Calculated properties

| crystal | symmetry | theory | refractive index at 589 nm (along a) | refractive index at 589 nm (along b) | refractive index at 589 nm (along c) |
|---|---|---|---|---|---|
| orthorhombic Pd1 Rb2 S4 W1 | Fddd, no. 70 | r2SCAN+rVV10 shifted to the HSE06 gap | 3.24 | 3.00 | 2.88 |